{"formula": "RuCl2(CO)3* + Zn* -> RuCl(CO)3* + ZnCl* on Ru (0001)", "xc": "harmonic transition-state theory on optB88-vdW//rev-vdW-DF2", "remark": "the same calculation in rev-vdW-DF2 missed its lab check on barriers; a ligand is bound by another atom than usual; only an estimate, as no saddle converged", "log10 of the backward rate constant in site⁻¹ s⁻¹ at 300 °C and unit coverages": 7.4}